Q: What does PW91 give for AgPbF6 (P-1, no. 2) (remark: doubtful: it includes the strain energy of another functional's geometry)?
A: The formation energy is -1.60 eV/atom.